Calculated properties

Q: What does HSEsol give for Se_Cd in CdCN2 (R-3m, rhombohedral) (1 out of 8)?
A: The computed widest band gap in the vicinity of the Fermi level is 2.981 eV and the computed occupied-unoccupied gap is 2.981 eV.